First-principles data

Task: estimate the HSE06 result for a Cd–Zn defect pair (Cd$_{Ga}$–Zn$_{Ga}$) in wurtzite gallium(III) nitride [P6$_{3}$mc] (overall spin moment 2 μB when the defect charge is 0, 1 μB when it is -1) (remark: such energies were too low in their lab check).
Answer: vertical PL energy, conduction band electron captured by the defect at q = 0 2.45 eV and E$_{abs}$ for hole photoemission to the valence band from q = 0 (vertical) 0.76 eV

Task: estimate the PBEsol result for an unsupported (110) film with a thickness of 1.84 nm, made of cobalt metal [Fm$\bar{3}$m] (15-layer slab at 300 K, current in the [1$\bar{1}$0] direction) (remark: not checked against measurements; a lower magnetic state may have been missed).
Answer: width-normalized ballistic conductance at ΔE$_{F}$ = -0.2 eV 30.4 G₀/nm, width-normalized ballistic conductance at ΔE$_{F}$ = -0.1 eV 31.2 G₀/nm, width-normalized ballistic conductance at ΔE$_{F}$ = +0.1 eV 32.4 G₀/nm and width-normalized ballistic conductance at ΔE$_{F}$ = +0.2 eV 33.0 G₀/nm